First-principles data

Crystal, Space group, Method, Enthalpy of formation [eV atom⁻¹]
Ag2MgSnSe4, I-4, r2SCAN, -0.59
rhombohedral GaGe₂As, #160, r2SCAN, -0.19
orthorhombic W₂V₂O₁₁, #19, r²SCAN+U, -2.22
Cu11Zn3GeS15, Cm, r2SCAN, -0.45
monoclinic FeCaF₅, #15, r²SCAN+U, -3.32
triclinic Hg₉Y₂Ge₄F₂₄, #2, r²SCAN+D4, -2.42
triclinic Al₉PbP₉Te₂S₃₆, #1, r²SCAN+rVV10, -0.64
rhombohedral IrPtTe₂, #160, r²SCAN+D4, -0.15
monoclinic AlCdAuCs₂SiP₄, #3, r²SCANh, -0.56
GaAl4P5, Cmc21, r²SCAN+rVV10, -0.68
tetragonal MoWO₄, #109, r²SCAN+U, -2.08
ScGaAl2, P4/mmm, r2SCAN, -0.49
orthorhombic PdZrSb, #62, r2SCAN, -0.80
tetragonal Zn₃Hg₃Se₂S₄, #115, r2SCAN, -0.56
NaLiAg6Ni2Pd2O12, R3, r²SCAN+U, -0.75
tetragonal TlZnLaSr, #129, r2SCAN, -0.40